DFT results

Task: estimate the DFT (r2SCAN) result for PtPd2LaGe (I4mm, tetragonal).
Answer: states at the Fermi level 0.50 per eV per atom

Task: estimate the DFT (r2SCAN) result for Ga3CuCe (I4mm, tetragonal).
Answer: permittivity at 633 nm (ε1) -1.8 and permittivity at 633 nm (ε2) 24

Task: estimate the r2SCAN+U+rVV10 result for CrBr2 (C2/m, monoclinic).
Answer: elastic constant (C44) 6.3 GPa, elastic constant (C55) 6.5 GPa, elastic constant (C66) 13.3 GPa, elastic constant (C15) -1.1 GPa, elastic constant (C25) 2.4 GPa and elastic constant (C35) 1.5 GPa

Task: estimate the DFT (r2SCAN) result for In3CuPt12 (P4/mmm, tetragonal).
Answer: interband ε2 (0.5 eV) 102, interband ε2 (0.75 eV) 53, interband ε2 (1 eV) 39, interband ε2 (1.25 eV) 32, interband ε2 (1.5 eV) 30 and interband ε2 (2 eV) 30

Task: estimate the r2SCAN+rVV10 result for ThMnKSe4 (P2_1/m, monoclinic).
Answer: net magnetic moment 0.00 μB per atom

Task: estimate the DFT (r2SCAN) result for In3MgY4 (I4/mmm, tetragonal).
Answer: shear modulus 28.8 GPa, Young's modulus 74.1 GPa, Poisson ratio 0.29, density 5.67 g/cm³, hydrostatic bulk modulus 58.3 GPa and universal anisotropy index 4.3

Task: estimate the DFT (r2SCAN) result for Ce4GaSbS9 (Aea2).
Answer: magnetisation 0.13 T

Task: estimate the r2SCAN+U+rVV10 result for Ag2MnSnCl6 (R-3).
Answer: electron density of states mass 0.85 m_e, effective density of conduction states at 300 K 2e+19 per cm³, distance to the next conduction band of its spin 0.28 eV, hole mass 3.4 m_e, hole density of states mass 4.1 m_e and effective density of valence states at 300 K 2.1e+20 per cm³

Task: estimate the DFT (r2SCAN) result for delafossite LaCuO2 (R-3m).
Answer: gap slope with pressure 2.9 meV/GPa, calculated gap slope with log volume -0.31 eV, calculated least direct gap slope with log volume 0.32 eV and hydrostatic bulk modulus 107 GPa
Experiment gives it a bulk modulus of 154 GPa (delafossite, rhombohedral, powder, high-pressure XRD).

Task: estimate the r2SCAN+rVV10 result for AlPbBrCl4 (C2/m, monoclinic).
Answer: electrons per atom (filled shells, Pb 6s) 2.0, band centre from the valence band top (filled shells, Pb 6s) -5.96 eV, electrons per atom (filled shells, Pb 6p) 1.3, electrons per atom (filled shells, Al 3p) 1.4, electrons per atom (filled shells, Br 4p) 5.4 and band centre from the valence band top (filled shells, Br 4p) -0.78 eV

Task: estimate the DFT (r2SCAN) result for VBa2S3F2 (Pnma, orthorhombic).
Answer: calculated band gap 0.76 eV

Q: What does DFT (r2SCAN) give for Li6U2ZrN6 (P-31m)?
A: The states at the Fermi level per eV per atom of its element (U 6d) is 0.14, the states at the Fermi level per eV per atom of its element (U 5f) is 2.22, the states at the Fermi level per eV per atom of its element (Zr 4d) is 0.56 and the states at the Fermi level per eV per atom of its element (N 2p) is 0.037.

Q: What does r2SCAN+U shifted to the HSE06 gap give for Cr2Mn3O8 (C2/m, monoclinic)?
A: The refractive index at long wavelengths is 2.33, the electronic permittivity is 5.44, the refractive index at 589 nm is 2.47, the birefringence at long wavelengths is 0.285, the birefringence at 589 nm is 0.354 and the Abbe number is 11.

Task: estimate the hybrid DFT (HSE06) result for Fr2Se2O5 (Cm, monoclinic).
Answer: calculated least direct gap 5.08 eV, calculated band gap with spin-orbit coupling 4.90 eV and calculated least direct gap with spin-orbit coupling 5.05 eV

Task: estimate the DFT (r2SCAN) result for Am4Al6O12Te (I-43m, cubic).
Answer: volume 17.8 Å³ per atom

Q: What does DFT (r2SCAN) give for WV3 (Fm-3m, cubic)?
A: The colour CIELAB (L*) is 79, the colour CIELAB (a*) is 0.00, the colour CIELAB (b*) is 2 and the colour CIELAB (C*) is 2.